| Crystal | Symmetry | Case | Functional | Remark | Result | lab value |
|---|---|---|---|---|---|---|
| trigonal barium magnesium oxide BaMgO2 | P3_121 | Zn_i defect | the study of a defect (r2SCAN, against HSE06's band edges) | - | defect's formation energy in mid-gap, under the growth that favours it 1.28 eV; interstitial's formation energy in mid-gap, from its element 1.19 eV | - |
| orthorhombic CuGePS | Pca2_1 | - | r2SCAN meta-GGA | - | formation energy -0.3 eV per atom | - |
| SrHf4N6 | Cmcm | - | r2SCAN meta-GGA | - | bulk modulus 196 GPa | - |
| orthorhombic LaAu7Al5 intermetallic | Imm2 | - | r2SCAN meta-GGA | - | formation energy -0.5 eV per atom | - |
| cubic Zr6Cu7Zn16 intermetallic | Fm-3m | (111) surface | DFT (PBEsol) | - | surface energy 1.7 J/m² | - |
| Ba7SrTi8O24 | I4mm | interstitial F | the study of a defect in DD-RSH-CAM (with r2SCAN's lattice and size correction) | - | defect's donor level by DD-RSH-CAM, below the conduction-band bottom 1.47 eV; defect's acceptor level by DD-RSH-CAM, above the valence-band top 2.91 eV; defect's deepest level by DD-RSH-CAM, from the nearer band edge 1.47 eV | - |
| LaMn3Ga4O12 | Im-3 | - | r2SCAN+U (on a learned potential's structures, which DFT didn't relax again where its forces were small, with any size correction from that potential's own relaxations) | here with no correction for the supercell's size | migration barrier for O by vacancies along the easiest path 0.72 eV | - |
| orthorhombic calcium yttrium aluminum oxide CaYAlO4 | Cmcm | - | r2SCAN meta-GGA | - | calculated band gap 3.9 eV | - |
| monoclinic lithium copper oxide Li3Cu2O4 | C2/m | - | r2SCAN meta-GGA | - | density 4.04 g/cm³; energy above competing phases 8 meV/atom; cohesive energy 4.08 eV/atom; states at Fermi level 0.26 per eV per atom | - |
| orthorhombic ZrMnIr intermetallic | Imma | (011) surface | r2SCAN meta-GGA | - | surface energy 2.3 J/m² | - |
| tetragonal ScPd4Au4 intermetallic | I4/mmm | (101) surface | r2SCAN meta-GGA | - | work function 4.9 eV | - |
| Ba2CaP2 | P21/c | - | r2SCAN+rVV10 | - | formation energy -1.3 eV per atom | - |
| rhombohedral silver technetium fluoride Ag6TcF12 | R-3 | (01-12) surface | r2SCAN meta-GGA | - | surface energy 0.3 J/m² | - |
| hexagonal Mg2Ga intermetallic | P-62c | (10-10) surface | the study of adsorption in HSE06 (starting from r2SCAN's structures) | - | adsorption energy of Cl by HSE06 -2.102 eV | - |
| cubic LiSr4B3N6 | Im-3m | - | HSEsol, of the electrons alone, at long wavelengths | - | refractive index 1.952; birefringence 0.000 | - |
| tetragonal barium zirconium titanium oxide Ba8ZrTi7O24 | I4mm | (100) surface | r2SCAN+rVV10 | - | surface energy 1.3 J/m² | - |
| Li2Cr3SbO8 | P63mc | - | r2SCAN+U | - | density 4.93 g/cm³; energy above competing phases -22 meV/atom | - |
| orthorhombic Ag2SiSe3 | Cmc2_1 | Pd_Si defect | r2SCAN+rVV10, against HSE06's band edges | - | defect's donor level, below the conduction-band bottom 1.45 eV; defect's acceptor level, above the valence-band top 0.47 eV; defect's deepest level, from the nearer band edge 0.47 eV; peak of the defect's emission 0.74 eV; defect's classical barrier to capture 0.49 eV | - |
| trigonal Nd3P2Te | P-3m1 | - | r2SCAN meta-GGA | 4f levels left out | calculated band gap 0.0 eV | - |
| AgZn2AlO4 | I-42m | - | HSE06 hybrid DFT | - | calculated least direct gap 2.43 eV | - |
| trigonal iron aluminum germanide Fe4AlGe | P3m1 | (11-20) surface | r2SCAN meta-GGA | - | work function 4.6 eV | - |
| tetragonal zinc aluminum telluride ZnAl2Te4 | I-4 | (102) surface, against: ZnTe | band alignment in G0W0 (on r2SCAN's bands) | - | ionisation energy by G0W0 6.65 eV; electron affinity by G0W0 3.71 eV; barrier for electrons from ZnTe by G0W0 -0.16 eV; barrier for holes from ZnTe by G0W0 0.46 eV; limiting barrier from ZnTe by G0W0 -0.16 eV | - |
| LaPd2Ga3 | P6/mmm | (10-10) surface | r2SCAN meta-GGA | - | adsorption energy of C by r2SCAN 2.694 eV; adsorption energy of CH3 by r2SCAN 0.43 eV; adsorption energy of C less that of CH3 by r2SCAN 2.26 eV | - |
| 1T-Li2NiO2 | - | (0001) surface | r2SCAN+U | - | ionization potential 3.3 eV | - |
| rhombohedral magnesium cadmium bromide MgCdBr4 | R-3m | - | HSE06 hybrid DFT | - | calculated band gap 4.5 eV | - |
| tetragonal cadmium antimonide CdSb2 | I4_122 | Cl_i defect | a hydrogen-like model (on r2SCAN+rVV10's band mass) | a hydrogen-like estimate | defect's donor level, below the conduction-band bottom 0.00 eV; defect's deepest level, from the nearer band edge 0.00 eV | - |
| monoclinic KSbP2Se6 | P2_1 | (10-2) surface | r2SCAN+rVV10 | - | surface energy 0.3 J/m² | - |
| monoclinic thallium thorium telluride Tl2ThTe3 | P2_1/m | - | r2SCAN+rVV10 | - | volume 37 Å³ per atom | - |
| orthorhombic strontium rhodium antimonide Sr3Rh2Sb2 | Pbcm | (210) surface | r2SCAN+rVV10 | - | surface energy 1.0 J/m² | - |
| ferroelectric LiTaO3 | - | start: r²SCAN | G0W0@r2SCAN | - | least direct gap by G0W0 from r2SCAN 5.92 eV; excess of the least direct gap over the band gap by G0W0 from r2SCAN 0.03 eV | smallest direct gap = 4.9 eV (298 K) |
| YCuTe2 | P2/m | - | r2SCAN meta-GGA | - | shear modulus 22 GPa; Young's modulus 57 GPa | - |
| orthorhombic magnesium indium iodide MgInI3 | Cmcm | - | r2SCAN+rVV10 | - | formation energy -0.9 eV per atom | - |